First-principles data

Mg4STe3 [P3m1] | HSE06@PBE | calculated maximum gap around the Fermi energy: 2.590 eV | calculated E_LUMO − E_HOMO: 2.590 eV
AgP₂BiSe₆, neutral P_{Se} (3-fold site) in a sheet, 30-atom simulation cell | HSE06 (remark: doubtful) | valence band maximum below the vacuum level: 6.25 eV
Ba2HfO4 [I4/mmm] | PW91 | calculated direct gap E_g,dir: 3.656 eV
Te₂As₂S [C2/m] | PBE | formation enthalpy: 0.00 eV per atom
BaCa₂As₂ [Cmc2₁], (100) facet, film thickness 6.9 Å | WC | valence band maximum below the vacuum level: 2.97 eV
GeSSe [P3m1], sheet, 3 layers | r2SCAN+D3(BJ) (remark: doubtful) | valence band maximum below the vacuum level: 5.72 eV
In₂GaAlN₄ [Pm], neutral v_{N} (next to 1 Al), 32-atom simulation cell | PBE (remark: doubtful: the result may have an error that comes from the set-up or the analysis) | avg. 1NN radial relaxation around the defect (+ outward, − inward): 0.216 Å
NiPtAl₁₄ [Cmmm] | PET-OMat-S (machine-learned potential) | G_H: 31.52 GPa | Hill Young's modulus E_H: 85.24 GPa | maximum zone-centre vibrational frequency of the computational cell: 372.7 cm-1 | formation energy referenced to the C2/m phases of NiAl₇ and PtAl₇: 1.244 meV per atom
CdHgSSe [P3m1], neutral v_{Hg}, vs. pure elements, 36 atoms/cell | PET-MAD-S 1.6+D3(BJ) (machine-learned potential) | E_f: 2.04 eV
Hg3STe2 [P3m1], Ga substituting for Hg (next to 4 Te), 1 in 12 | r²SCAN | substitution energy E_sub: -0.31 eV
WSSe [R3m], two-dimensional crystal, thickness 1 layer | LDA (remark: doubtful) | electron affinity χ: 4.19 eV
OsSb2 [Pnnm], Ta substituting for Os, 1 in 8 | r²SCAN | substitution energy E_sub: 1.09 eV